Simulation summary

[r2SCAN+rVV10] MgZnSi2As4 (I-4), (101) surface: surface energy = 0.91 J/m2
[r2SCAN meta-GGA] Ga₇Ag₈BSe₈S₈ (P1), (010) face: surface energy = 0.36 J/m2
[r2SCAN+rVV10] tin arsenide SnAs₃ (R3̄m), (101̄1) face: surface energy = 0.57 J/m2
[r2SCAN meta-GGA] TaMn3 (Fm-3m), (331) surface: surface energy = 2.08 J/m2
[r2SCAN+rVV10] PbIBr (Pnma), (101) face: surface energy = 0.21 J/m2
[r2SCAN meta-GGA] CaZrAu2Ga2 (P-6m2), (10-12) surface: surface energy = 1.24 J/m2
[r2SCAN meta-GGA] Mg₂RhZn₃ intermetallic (R3̄m), (112̄0) face: surface energy = 1.33 J/m2
[r2SCAN meta-GGA] chalcopyrite-type SnZnP₂, (001) face: surface energy = 0.86 J/m2
[r2SCAN meta-GGA] silver indium aluminum oxide Ag₂InAlO₄ (P3̄m1), (112̄0) face: surface energy = 0.77 J/m2
[r2SCAN meta-GGA] manganese aluminum silicide MnAl₂Si (P6₃/mmc), (101̄2) face: surface energy = 1.50 J/m2
[r2SCAN meta-GGA] Ti₃Mn₂Rh intermetallic (P3̄m1), (011̄2) face: surface energy = 2.21 J/m2
[r2SCAN meta-GGA] ThSiO₄ (I4₁/amd), (310) face: surface energy = 1.12 J/m2
[r2SCAN meta-GGA] ScTi9N9 (P-1), (110) surface: surface energy = 1.58 J/m2
[r2SCAN meta-GGA] Ga₃In₂Y₃O₁₂ garnet, (110) face (remark: perhaps lowered by a distortion): surface energy = 1.83 J/m2
[r2SCAN meta-GGA] Pt2In2O7 (Fd-3m), (111) surface (remark: may be polar): surface energy = 1.77 J/m2
[r2SCAN meta-GGA] Nb₂Ni₇ intermetallic (C2/m), (201̄) face, no spin: surface energy = 2.47 J/m2